Relaxed structures from a DFT study of interstitial H near the interface of Si3N4 on GaN(1-100)

They can include metastable forms and reference structures, such as a clean host or a free molecule. Learned potentials proposed many of the starting structures, and made any amorphous part.

A periodic cell (Ga80H19N150Si50, charge -1), relaxed in r2SCAN:
299
Lattice="12.7344 0 0 0 10.3688 0 -0.7444 -0.0573 24.4299" pbc="T T T"
Ga 11.149 2.482 0.436
Ga 4.669 2.422 0.456
Ga 7.838 2.594 0.454
N 4.561 4.472 0.537
Ga 1.315 2.541 0.597
N 1.428 9.599 0.616
N 1.29 4.627 0.703
N 7.697 4.612 0.709
N 10.854 9.679 0.674
N 10.825 4.531 0.788
Ga 1.276 7.684 0.91
Ga 10.834 7.73 0.937
Ga 4.554 7.755 0.925
N 4.736 9.697 0.852
Ga 7.719 7.729 0.961
N 7.786 9.67 0.975
N 9.42 1.98 1.501
Ga 3.018 -0.001 1.626
N 3.067 1.951 1.575
N 6.269 1.997 1.569
Ga 2.947 5.134 1.573
Ga 12.545 10.302 1.557
Ga 9.389 0.048 1.709
N 12.575 1.832 1.717
Ga 6.108 5.131 1.684
Ga 9.283 5.157 1.75
Ga 12.44 5.159 1.71
Ga 6.229 0.063 1.784
N 2.92 7.09 1.752
N 6.106 7.071 1.836
N 9.274 7.095 1.889
N 12.417 7.117 1.864
Ga 3.02 2.558 3.42
Ga 6.194 2.576 3.442
Ga 9.372 2.56 3.407
N 2.975 4.515 3.444
Ga 12.539 2.525 3.49
N 6.135 4.516 3.513
N 12.5 4.489 3.534
N 2.981 9.706 3.469
N 9.369 9.73 3.542
N 12.533 9.691 3.465
N 9.312 4.5 3.558
Ga 2.942 7.742 3.561
Ga 6.135 7.757 3.614
Ga 9.317 7.769 3.648
Ga 12.484 7.751 3.638
N 6.176 9.719 3.583
N 1.43 1.931 4.412
N 4.601 1.938 4.402
N 7.78 1.942 4.398
N 10.935 1.928 4.427
Ga 1.381 5.136 4.408
Ga 4.538 5.157 4.423
Ga 1.385 10.35 4.387
Ga 4.558 10.357 4.429
Ga 10.969 10.351 4.429
Ga 7.777 -0.004 4.456
Ga 10.915 5.139 4.466
Ga 7.725 5.158 4.459
N 1.367 7.093 4.491
N 4.529 7.112 4.493
N 7.716 7.11 4.531
N 10.899 7.094 4.544
Ga 4.582 2.573 6.248
N 1.387 9.7 6.24
Ga 1.406 2.56 6.251
Ga 7.763 2.57 6.253
Ga 10.938 2.555 6.269
N 1.392 4.513 6.268
N 4.56 4.525 6.271
N 7.731 4.517 6.294
N 10.919 4.505 6.309
Ga 1.374 7.742 6.304
Ga 10.912 7.74 6.347
Ga 4.548 7.757 6.311
Ga 7.728 7.755 6.338
N 4.554 9.713 6.265
N 7.762 9.709 6.279
N 10.957 9.697 6.275
Ga 6.158 -0.009 7.155
N -0.187 1.918 7.198
N 2.994 1.935 7.197
N 6.168 1.945 7.203
N 9.348 1.924 7.204
Ga -0.205 5.136 7.196
Ga 9.319 5.144 7.225
Ga 2.976 5.157 7.204
Ga 6.145 5.162 7.216
N -0.216 7.091 7.223
N 2.962 7.11 7.226
N 6.133 7.117 7.244
Ga -0.185 10.333 7.189
Ga 2.962 10.35 7.176
Ga 9.36 10.34 7.173
N 9.31 7.097 7.251
Ga 2.997 2.584 9.035
N -0.2 4.486 9.037
Ga -0.233 7.725 9.042
Ga 2.963 7.757 9.043
N -0.172 9.68 9.03
N 2.971 9.712 9.013
N 6.161 9.727 8.971
N 9.351 9.681 8.987
Ga -0.182 2.534 9.05
Ga 6.173 2.594 9.057
Ga 9.351 2.553 9.05
N 2.995 4.533 9.055
N 6.154 4.537 9.059
N 9.3 4.5 9.068
Ga 9.292 7.727 9.076
Ga 6.141 7.771 9.07
Ga 4.578 0.034 9.867
Ga 7.763 -0.017 9.871
Ga 10.92 5.093 9.946
N 10.899 7.046 9.938
N 1.362 7.091 9.944
Ga 10.944 10.288 9.908
N 1.431 1.908 9.992
N 7.767 1.945 10
N 10.956 1.874 9.97
N 4.569 1.992 10.011
Ga 1.388 5.132 9.96
Ga 4.587 5.176 10.013
Ga 7.717 5.156 10.04
N 4.544 7.128 9.981
N 7.7 7.107 10.038
Ga 1.407 10.323 9.991
N 7.766 9.684 11.639
N 4.626 9.779 11.64
Ga 1.306 7.733 11.747
N 10.956 9.582 11.69
Ga 1.469 2.522 11.833
Ga 10.984 2.454 11.824
N 10.91 4.397 11.751
N 1.417 4.467 11.784
Ga 10.841 7.641 11.758
Ga 4.499 7.821 11.778
Ga 7.808 2.597 11.859
Ga 4.577 2.673 11.871
N 7.667 4.548 11.904
N 4.619 4.619 11.882
Ga 7.659 7.76 11.893
N 1.442 9.689 11.854
Ga 6.234 0.05 12.544
N -0.294 6.957 12.627
Ga 9.368 10.143 12.62
N -0.086 1.846 12.747
N 6.184 1.971 12.653
Ga -0.226 4.957 12.706
N 2.866 7.101 12.7
N 9.392 1.732 12.787
Ga 9.342 4.958 12.784
Ga 2.952 5.167 12.764
N 9.28 6.941 12.765
Ga -0.219 10.242 12.75
Ga 3.147 10.334 12.763
N 6.011 7.37 12.934
N 3.045 1.926 12.975
Ga 6.131 5.3 13.044
H 6.175 2.148 13.66
N 3.851 9.17 14.142
H 11.979 9.891 14.139
Si 2.681 7.983 14.225
N 8.973 9.199 14.209
N -0.301 4.034 14.343
Si -0.286 7.413 14.294
N 9.305 3.881 14.365
N 3.174 4.344 14.414
Si 9.288 7.542 14.444
Si 5.463 8.556 14.359
N 6.378 9.973 14.371
Si 9.589 2.19 14.507
Si -0.094 2.375 14.456
Si 2.921 2.657 14.648
N 1.067 8.446 14.607
N 6.029 4.996 14.99
N 10.894 7.512 14.96
N 11.176 1.774 15.122
Si 7.884 10.043 15.186
N 1.411 2.137 15.391
N 0.305 6.274 15.405
Si 4.485 4.418 15.523
N 8.433 6.324 15.493
H 11.179 0.863 15.566
N 8.589 1.23 15.623
N 2.889 7.143 15.681
N 4.283 2.647 15.801
Si -0.346 4.815 15.845
N 5.581 7.573 15.752
Si 9.189 4.681 15.851
H 10.95 7.296 15.95
Si 6.771 6.308 16.039
Si 1.286 7.432 16.086
H 7.337 3.507 16.434
N 10.788 4.85 16.499
N 7.695 9.045 16.545
Si 4.202 7.11 16.692
H 6.717 8.815 16.695
N 2.241 0.101 16.889
N 8.258 3.558 16.871
N 4.269 5.365 16.982
Si 1.625 1.748 17.142
H 1.599 4.849 17.108
N 0.655 4.492 17.228
Si 8.662 1.884 17.297
Si 4.432 2.233 17.47
N 0.802 8.007 17.556
H 9.913 9.759 17.567
Si 1.049 9.707 17.84
N 6.61 6.253 17.898
Si 8.541 9.463 17.949
N 12.057 9.94 17.915
N 4.795 0.59 18.021
N 2.857 2.511 18.137
Si 10.866 5.344 18.109
N 3.851 8.089 18.078
Si 3.439 9.834 18.1
N 5.634 3.283 18.228
N 7.75 0.664 18.301
N 0.244 1.995 18.266
N 10.116 2.114 18.264
Si 5.371 5.081 18.254
N 10.9 7.04 18.28
Si 12.086 8.205 18.454
Si 11.512 1.033 18.702
Si 0.376 3.699 18.73
H 2.323 6.202 18.844
N 9.334 5.128 18.947
Si 6.22 0.273 19.028
N 8.464 8.073 18.96
N 11.582 4.234 19.226
N 2.092 9.834 19.23
Si 6.863 7.506 19.278
Si 9.975 3.521 19.403
Si 9.538 6.83 19.38
Si 3.416 6.987 19.412
N 6.047 9.002 19.402
N 4.742 5.826 19.708
Si 5.816 2.767 19.901
Si 2.766 2.879 19.866
N 1.583 4.171 19.907
H 7.521 4.354 19.891
N -0.14 8.34 20.06
H 5.339 8.931 20.129
N 11.032 0.407 20.326
N 6.034 1.17 20.503
N 4.328 3.246 20.492
Si 1.484 8.915 20.514
N 6.969 3.842 20.583
N 2.826 7.82 20.812
N 9.452 2.829 20.908
N 2.128 1.815 21.018
H 12.029 3.4 21.039
N 9.957 6.853 20.999
N 6.861 7.206 20.995
Si 4.772 4.775 21.122
H 10.649 6.13 21.23
Si 11.862 9.468 21.156
H 6.976 6.245 21.281
H 2.824 1.223 21.455
Si 10.601 1.667 21.518
N -0.641 2.483 21.458
Si 1.736 4.966 21.473
N 0.682 9.753 21.801
Si 8.039 3.23 21.88
N 3.339 5.15 21.897
Si 0.926 2.305 22.141
Si 5.891 1.012 22.299
N 1.168 6.391 22.36
Si 9.762 7.8 22.372
Si 6.923 8.253 22.437
H 11.506 3.969 22.493
Si 2.615 7.457 22.51
N 10.973 9.007 22.514
N 1.142 3.914 22.646
N 8.497 9.004 22.61
N 5.58 4.843 22.687
N 5.733 9.583 22.66
N 11.417 4.938 22.797
N 7.114 2.11 22.9
N 8.449 4.599 22.865
N 10.06 1.252 23.1
N 2.686 9.177 23.101
N 4.427 1.258 23.294
Si 0.3 5.215 23.424
Si 4.072 5.282 23.438
Si 9.821 9.985 23.353
Si 1.208 10.067 23.377
N 1.048 1.368 23.546
Si 6.992 5.328 23.531
Si 4.18 9.925 23.527
Si 9.942 5.177 23.608
N 9.845 6.834 23.743
N 3.746 6.918 23.672
N 6.872 7.027 23.65
H 11.729 2.885 24.012
H -0.006 6.851 24.071
H 6.979 9.87 24.42

A periodic cell (Ga80H19N150Si50, charge +1), relaxed in r2SCAN:
299
Lattice="12.7344 0 0 0 10.3688 0 -0.7444 -0.0573 24.4299" pbc="T T T"
H 7.717 9.897 0.003
Ga 4.719 2.372 0.51
Ga 10.975 2.387 0.54
Ga 7.808 2.567 0.462
N 4.571 4.452 0.538
N 1.458 9.547 0.62
N 10.883 4.42 0.682
N 7.705 4.589 0.681
N 10.869 9.652 0.68
Ga 1.495 2.355 0.76
Ga 1.283 7.59 0.779
N 1.377 4.33 0.901
Ga 10.874 7.7 0.935
N 4.758 9.671 0.871
Ga 4.561 7.748 0.996
Ga 7.729 7.7 0.974
N 7.79 9.634 0.987
N 9.366 1.926 1.543
Ga 12.571 10.254 1.54
N 12.542 1.829 1.59
N 6.294 1.97 1.608
N 3.149 1.85 1.654
Ga 3 5.083 1.656
Ga 6.14 5.104 1.715
Ga 9.311 5.091 1.717
Ga 12.486 5.064 1.694
N 2.907 7.03 1.747
Ga 3.056 10.27 1.668
Ga 9.38 10.356 1.741
Ga 6.243 0.031 1.817
N 9.322 7.034 1.837
N 12.453 7.025 1.817
N 6.133 7.037 1.851
N 12.548 9.653 3.426
Ga 3.053 2.512 3.488
Ga 6.209 2.539 3.486
Ga 9.364 2.52 3.456
Ga 12.54 2.488 3.461
N 12.51 4.441 3.517
N 3.01 4.465 3.496
N 6.154 4.478 3.524
N 9.335 4.462 3.524
N 2.998 9.644 3.495
N 9.38 9.674 3.544
Ga 2.942 7.685 3.573
Ga 6.154 7.721 3.64
Ga 9.345 7.711 3.631
Ga 12.516 7.696 3.601
N 6.191 9.681 3.599
N 1.419 1.884 4.384
N 4.624 1.892 4.436
N 7.792 1.9 4.423
N 10.953 1.882 4.403
Ga 1.391 5.092 4.426
Ga 1.395 10.299 4.394
Ga 10.986 10.301 4.428
Ga 4.567 5.124 4.465
Ga 7.75 5.123 4.465
Ga 10.934 5.104 4.463
N 1.369 7.046 4.489
N 4.543 7.075 4.494
N 7.749 7.073 4.519
N 10.929 7.058 4.517
Ga 4.574 10.311 4.46
Ga 7.79 10.321 4.479
N 1.389 9.667 6.237
Ga 1.402 2.524 6.253
Ga 4.594 2.542 6.284
Ga 7.772 2.539 6.283
Ga 10.951 2.522 6.27
N 1.395 4.475 6.269
N 4.575 4.492 6.294
N 7.745 4.487 6.29
N 10.927 4.472 6.294
Ga 1.377 7.709 6.309
Ga 4.555 7.725 6.324
Ga 7.745 7.722 6.341
Ga 10.926 7.708 6.336
N 4.562 9.679 6.282
N 7.773 9.675 6.288
N 10.968 9.665 6.264
N -0.183 1.889 7.197
N 2.991 1.907 7.195
N 6.18 1.916 7.221
N 9.364 1.896 7.204
Ga -0.202 5.107 7.202
Ga 2.981 5.128 7.216
Ga 6.161 5.138 7.231
Ga 9.332 5.117 7.229
N -0.212 7.062 7.219
N 2.966 7.081 7.223
N 6.148 7.091 7.239
N 9.328 7.069 7.242
Ga -0.181 10.304 7.195
Ga 2.964 10.321 7.185
Ga 6.168 10.331 7.171
Ga 9.373 10.312 7.179
Ga 2.992 2.567 9.042
N -0.202 4.468 9.037
Ga -0.235 7.708 9.042
Ga 2.961 7.74 9.045
N -0.174 9.663 9.03
N 2.967 9.694 9.015
N 6.164 9.709 8.981
N 9.357 9.663 8.988
Ga -0.182 2.518 9.058
Ga 9.358 2.536 9.058
Ga 6.177 2.577 9.076
N 2.994 4.515 9.06
N 6.159 4.52 9.067
N 9.303 4.484 9.066
Ga 9.297 7.71 9.074
Ga 6.145 7.755 9.072
Ga 4.575 0.022 9.868
N 10.899 7.035 9.939
N 1.36 7.079 9.942
Ga 7.769 10.34 9.875
Ga 10.945 10.277 9.916
N 1.428 1.897 10
N 7.774 1.933 10.005
N 10.958 1.862 9.977
N 4.565 1.981 10.014
Ga 1.385 5.12 9.964
Ga 7.721 5.146 10.046
Ga 10.919 5.083 9.951
Ga 4.588 5.164 10.016
N 4.545 7.115 9.977
N 7.705 7.096 10.035
Ga 1.404 10.312 9.996
N 7.766 9.682 11.643
N 4.616 9.778 11.642
Ga 1.296 7.736 11.74
N 10.95 9.584 11.7
Ga 1.462 2.522 11.842
Ga 10.977 2.455 11.831
N 10.901 4.397 11.755
N 1.408 4.466 11.788
Ga 10.83 7.644 11.757
Ga 4.492 7.82 11.772
Ga 7.805 2.598 11.863
Ga 4.57 2.674 11.876
N 4.614 4.619 11.885
N 7.663 4.55 11.909
Ga 7.652 7.76 11.888
N 1.431 9.694 11.859
Ga 6.23 0.055 12.531
N 6.178 1.974 12.648
N -0.302 6.961 12.623
Ga 9.363 10.15 12.629
Ga -0.235 4.965 12.704
N 2.856 7.108 12.695
Ga 3.14 -0.025 12.764
N 9.384 1.742 12.8
N -0.094 1.858 12.762
Ga 9.335 4.968 12.788
Ga 2.945 5.175 12.756
N 9.267 6.953 12.77
Ga -0.226 10.25 12.763
N 6.001 7.377 12.933
N 3.037 1.937 12.993
Ga 6.123 5.306 13.044
H 6.172 2.143 13.656
N 3.836 9.181 14.146
Si 2.665 7.996 14.211
N 8.962 9.224 14.228
H 11.95 9.919 14.15
Si -0.303 7.429 14.283
Si 5.452 8.574 14.344
N 9.288 3.903 14.377
N -0.331 4.063 14.354
N 3.166 4.371 14.415
Si 9.273 7.565 14.443
N 6.363 9.993 14.362
Si 9.574 2.212 14.517
Si -0.118 2.404 14.463
N 1.049 8.469 14.593
Si 2.908 2.687 14.656
N 6.016 5.02 15.003
N 10.879 7.526 14.952
N 11.158 1.8 15.143
Si 7.86 10.073 15.186
N 1.389 2.198 15.406
N 0.281 6.306 15.415
H 11.162 0.87 15.547
Si 4.466 4.456 15.53
N 8.418 6.355 15.508
N 8.56 1.264 15.637
N 2.861 7.164 15.677
N 5.572 7.601 15.746
N 4.254 2.692 15.84
Si -0.375 4.85 15.849
Si 9.163 4.712 15.856
H 10.938 7.319 15.942
Si 6.755 6.336 16.039
Si 1.261 7.473 16.075
H 7.306 3.544 16.388
N 10.764 4.87 16.519
N 7.653 9.098 16.559
Si 4.184 7.156 16.666
H 6.678 8.848 16.689
N 2.203 0.179 16.898
N 8.202 3.604 16.876
N 4.253 5.416 16.988
Si 1.592 1.828 17.145
H 1.562 4.941 17.135
Si 8.604 1.934 17.299
N 0.625 4.566 17.256
Si 4.386 2.3 17.506
N 0.756 8.077 17.537
H 9.862 9.835 17.603
Si 0.999 9.772 17.817
N 6.587 6.306 17.923
N 12.007 10.008 17.931
N 4.74 0.656 18.047
N 3.824 8.161 18.039
Si 8.483 9.532 17.957
Si 10.847 5.374 18.12
Si 3.404 9.893 18.082
N 2.807 2.595 18.174
N 7.694 0.727 18.332
N 0.207 2.07 18.273
N 10.061 2.167 18.282
N 5.549 3.345 18.319
Si 5.344 5.138 18.264
N 10.869 7.078 18.284
Si 12.043 8.262 18.437
Si 11.475 1.12 18.686
Si 0.345 3.77 18.742
H 2.28 6.272 18.809
N 9.306 5.163 18.954
N 8.423 8.141 18.973
Si 6.16 0.341 19.055
N 2.038 9.872 19.221
N 11.55 4.268 19.268
Si 9.483 6.877 19.335
Si 3.383 7.064 19.348
Si 6.821 7.57 19.282
Si 9.941 3.56 19.416
N 6.004 9.066 19.439
N 4.694 5.918 19.698
Si 2.707 2.958 19.893
H 7.49 4.34 19.874
Si 5.709 2.849 19.994
N 1.506 4.257 19.983
N -0.182 8.405 20.054
H 5.272 8.982 20.142
N 11.102 0.575 20.376
H 1.942 0.87 20.396
N 5.918 1.236 20.538
Si 1.467 8.914 20.5
N 4.222 3.393 20.615
N 6.968 3.845 20.599
N 2.852 7.898 20.762
N 2.043 1.753 20.88
N 9.485 2.882 20.965
H -0.582 3.314 20.981
N 9.882 6.885 20.973
N 6.836 7.244 21.004
Si 4.666 4.954 21.135
Si 11.886 9.581 21.131
H 10.497 6.094 21.166
H 7.1 6.302 21.259
Si 1.658 5.024 21.541
Si 10.659 1.782 21.608
N -0.601 2.626 21.731
N 0.708 9.786 21.8
Si 8.029 3.249 21.872
N 3.257 5.483 21.944
Si 1.016 2.199 22.155
N 1.065 6.54 22.212
Si 5.87 1.033 22.317
Si 9.764 7.865 22.32
Si 2.742 7.419 22.437
Si 6.927 8.279 22.441
H 11.957 4.15 22.542
N 10.979 9.072 22.468
N 8.518 9.037 22.648
N 1.498 3.76 22.686
N 5.541 4.907 22.672
N 5.75 9.598 22.679
N 8.458 4.642 22.842
N 11.54 5.055 22.79
N 7.125 2.124 22.909
N 2.724 9.158 23.082
N 10.156 1.314 23.213
H 2.352 3.683 23.218
Si -0.316 6.495 23.189
N 4.447 1.256 23.354
Si 1.26 10.023 23.39
Si 9.851 10.017 23.391
Si 9.984 5.133 23.534
Si 6.988 5.338 23.515
Si 4.099 5.354 23.506
Si 4.191 9.917 23.543
N 1.069 1.324 23.597
N 6.968 7.033 23.646
N 10.142 6.845 23.655
N 3.789 6.981 23.736
H 0.671 4.457 24.322

A periodic cell (Ga80H19N150Si50, net moment 1 μB), relaxed in r2SCAN:
299
Lattice="12.7344 0 0 0 10.3688 0 -0.7444 -0.0573 24.4299" pbc="T T T"
H 1.595 4.453 0.029
H 7.748 9.902 0.004
Ga 4.713 2.415 0.495
Ga 10.975 2.415 0.509
Ga 7.807 2.581 0.453
N 10.904 4.439 0.627
N 4.572 4.464 0.57
N 1.469 9.68 0.647
N 7.709 4.599 0.697
Ga 1.453 7.689 0.745
N 10.87 9.662 0.688
Ga 1.506 2.358 0.856
Ga 4.594 7.715 0.931
Ga 10.91 7.692 0.892
N 4.781 9.655 0.858
N 1.449 4.295 1.032
Ga 7.765 7.702 0.965
N 7.806 9.64 0.988
N 9.369 1.942 1.533
Ga 12.556 10.283 1.55
N 12.515 1.854 1.609
N 6.291 1.972 1.595
Ga 12.522 5.105 1.647
Ga 9.393 -0.001 1.739
N 3.188 1.85 1.681
Ga 3.048 5.106 1.722
Ga 6.142 5.112 1.709
Ga 9.337 5.112 1.698
N 12.544 7.075 1.739
Ga 3.093 10.283 1.682
Ga 6.255 0.033 1.805
N 6.153 7.046 1.835
N 2.995 7.051 1.814
N 9.351 7.05 1.85
Ga 9.374 2.536 3.441
N 12.557 9.672 3.433
Ga 3.074 2.527 3.505
Ga 12.536 2.525 3.459
Ga 6.218 2.551 3.474
N 6.167 4.49 3.529
N 9.352 4.477 3.514
N 12.518 4.48 3.501
N 3.017 9.663 3.514
N 3.041 4.476 3.554
Ga 2.984 7.706 3.607
Ga 6.167 7.732 3.623
Ga 9.362 7.729 3.626
Ga 12.549 7.712 3.552
N 6.201 9.694 3.596
N 9.39 9.694 3.55
N 1.423 1.907 4.383
N 7.801 1.915 4.418
N 10.958 1.901 4.407
Ga 1.4 5.111 4.425
Ga 10.948 5.126 4.448
Ga 1.404 10.319 4.39
Ga 10.997 10.318 4.427
N 4.645 1.904 4.451
Ga 4.597 5.139 4.491
Ga 7.766 5.137 4.453
N 1.386 7.066 4.488
N 4.581 7.088 4.526
N 7.763 7.088 4.516
N 10.961 7.08 4.497
Ga 4.593 10.325 4.467
Ga 7.8 10.335 4.474
Ga 1.409 2.54 6.249
N 1.398 9.683 6.238
Ga 10.956 2.539 6.265
Ga 4.608 2.555 6.291
Ga 7.78 2.553 6.275
N 1.402 4.491 6.274
N 4.592 4.503 6.319
N 7.756 4.502 6.287
N 10.936 4.49 6.288
Ga 1.386 7.724 6.304
Ga 4.577 7.74 6.341
Ga 7.756 7.734 6.335
Ga 10.944 7.721 6.319
N 4.574 9.693 6.293
N 7.78 9.689 6.288
N 10.977 9.679 6.265
N -0.177 1.903 7.195
N 2.998 1.92 7.197
N 6.194 1.928 7.227
N 9.371 1.909 7.203
Ga -0.195 5.121 7.199
Ga 2.989 5.141 7.218
Ga 6.178 5.15 7.24
Ga 9.342 5.131 7.223
N -0.202 7.076 7.22
N 2.975 7.095 7.228
N 9.344 7.084 7.234
Ga -0.173 10.318 7.192
Ga 2.972 10.333 7.185
Ga 6.18 10.343 7.176
Ga 9.381 10.324 7.175
N 6.167 7.102 7.255
Ga 2.997 2.576 9.042
N -0.199 4.478 9.036
Ga -0.23 7.717 9.041
Ga 2.966 7.748 9.049
N -0.169 9.672 9.029
N 2.971 9.703 9.017
N 6.169 9.718 8.985
N 9.36 9.672 8.986
Ga -0.177 2.527 9.053
Ga 9.361 2.546 9.054
Ga 6.184 2.586 9.078
N 2.998 4.524 9.065
N 6.167 4.528 9.076
N 9.307 4.494 9.063
Ga 9.304 7.719 9.069
Ga 6.154 7.764 9.081
Ga 4.579 0.029 9.87
Ga 7.774 -0.022 9.876
Ga 10.923 5.091 9.948
N 10.904 7.042 9.938
N 1.363 7.087 9.946
Ga 10.949 10.284 9.912
N 1.431 1.903 9.997
N 7.78 1.941 10.006
N 10.962 1.869 9.973
N 4.57 1.988 10.015
Ga 1.388 5.128 9.964
Ga 4.592 5.171 10.021
N 4.55 7.123 9.984
N 7.715 7.103 10.04
Ga 1.407 10.318 9.996
Ga 7.727 5.154 10.05
N 7.764 9.685 11.643
N 4.614 9.779 11.642
Ga 1.295 7.738 11.747
N 10.951 9.586 11.694
Ga 1.461 2.526 11.838
Ga 10.979 2.459 11.826
N 10.9 4.401 11.752
N 1.407 4.47 11.787
Ga 10.83 7.645 11.758
Ga 4.49 7.822 11.782
Ga 7.805 2.601 11.863
Ga 4.57 2.676 11.878
N 4.611 4.622 11.891
N 7.661 4.553 11.913
Ga 7.653 7.762 11.897
N 1.431 9.695 11.858
Ga 6.225 0.053 12.534
N 6.179 1.974 12.649
N -0.305 6.963 12.628
Ga 9.364 10.152 12.624
Ga -0.236 4.967 12.703
N 2.853 7.109 12.705
Ga 3.138 -0.026 12.765
N 9.386 1.743 12.791
N -0.096 1.857 12.754
Ga 9.335 4.968 12.788
Ga 2.941 5.176 12.763
N 9.268 6.95 12.773
Ga -0.228 10.25 12.76
N 6.001 7.375 12.942
N 3.034 1.936 12.984
Ga 6.119 5.307 13.056
H 6.172 2.144 13.657
N 3.831 9.182 14.145
H 11.949 9.913 14.145
Si 2.659 7.997 14.226
N 8.958 9.218 14.214
N -0.331 4.055 14.345
Si -0.308 7.429 14.292
N 9.286 3.899 14.373
N 3.148 4.365 14.419
Si 9.267 7.559 14.448
Si 5.442 8.57 14.361
N 6.355 9.988 14.361
Si 9.573 2.209 14.508
Si -0.118 2.395 14.459
N 1.043 8.466 14.602
Si 2.898 2.677 14.651
N 5.998 5.016 15.011
N 10.873 7.525 14.96
N 11.156 1.794 15.131
Si 7.858 10.066 15.173
N 1.385 2.165 15.396
N 0.278 6.301 15.416
Si 4.449 4.446 15.538
N 8.403 6.346 15.506
H 11.16 0.873 15.555
N 8.558 1.256 15.616
N 2.859 7.172 15.692
N 4.242 2.675 15.822
Si -0.382 4.842 15.84
N 5.551 7.595 15.765
Si 9.159 4.704 15.855
H 10.934 7.32 15.951
Si 6.739 6.33 16.051
Si 1.256 7.466 16.089
H 7.292 3.554 16.449
N 10.759 4.872 16.511
N 7.656 9.078 16.533
Si 4.167 7.141 16.704
H 6.679 8.846 16.68
N 2.21 0.126 16.881
N 8.217 3.589 16.878
N 4.222 5.396 17
Si 1.595 1.771 17.138
H 1.566 4.888 17.104
N 0.626 4.521 17.22
Si 8.612 1.911 17.283
Si 4.39 2.264 17.484
N 0.777 8.044 17.565
H 9.873 9.798 17.558
Si 1.014 9.746 17.839
N 6.562 6.283 17.926
Si 8.498 9.502 17.929
N 12.016 9.97 17.908
N 4.76 0.624 18.028
Si 10.844 5.363 18.121
N 3.811 8.126 18.09
Si 3.406 9.873 18.1
N 2.812 2.524 18.166
N 5.587 3.319 18.236
N 7.706 0.698 18.296
N 0.203 2.016 18.261
N 10.067 2.137 18.255
Si 5.316 5.117 18.276
N 10.886 7.062 18.293
Si 12.062 8.241 18.461
Si 11.459 1.061 18.678
Si 0.341 3.719 18.699
H 2.248 6.284 18.942
N 8.417 8.112 18.93
Si 6.183 0.302 19.029
N 9.309 5.157 18.959
N 11.547 4.226 19.228
N 2.058 9.913 19.232
Si 9.492 6.877 19.344
Si 6.825 7.546 19.28
Si 9.921 3.536 19.391
Si 3.381 7.06 19.448
N 6.007 9.037 19.417
N 4.674 5.858 19.737
Si 5.771 2.797 19.898
Si 2.717 2.908 19.889
N 1.524 4.189 19.9
H 7.47 4.394 19.895
N -0.153 8.425 20.062
H 5.288 8.965 20.134
N 10.989 0.456 20.328
N 6 1.202 20.509
N 4.287 3.269 20.497
Si 1.472 9.003 20.526
N 6.924 3.863 20.577
H 12.074 3.181 20.79
N 2.854 7.944 20.843
N 9.401 2.826 20.911
N 9.861 6.938 20.965
N 6.828 7.244 21.001
Si 4.689 4.801 21.137
N 2.086 1.959 21.151
H 10.423 6.111 21.215
Si 11.85 9.536 21.157
H 7.045 6.296 21.276
Si 1.676 5.038 21.416
Si 10.558 1.688 21.536
N 12.037 2.505 21.545
H 2.795 1.415 21.632
N 0.659 9.84 21.824
Si 7.977 3.241 21.855
N 3.239 5.102 21.934
H 11.297 3.973 22.054
N 1.023 6.56 22.067
Si 0.853 2.453 22.236
Si 5.874 1.026 22.296
N 11.12 4.928 22.379
Si 9.729 7.854 22.351
Si 6.9 8.281 22.442
Si 2.505 7.575 22.526
N 10.949 9.057 22.506
N 0.919 4.135 22.67
N 5.495 4.872 22.701
N 8.477 9.052 22.659
N 5.721 9.606 22.666
N 8.344 4.623 22.825
N 7.108 2.109 22.902
Si -0.1 5.531 22.876
N 2.672 9.282 23.109
N 10.122 1.31 23.188
N 4.427 1.282 23.321
Si 9.825 10.012 23.394
Si 1.204 10.169 23.398
Si 9.852 5.16 23.476
Si 3.984 5.288 23.457
Si 6.917 5.339 23.521
Si 4.188 9.949 23.545
N 1.01 1.486 23.611
N 6.854 7.039 23.647
N 9.888 6.82 23.682
N 3.607 6.918 23.667
H -0.303 6.091 24.202
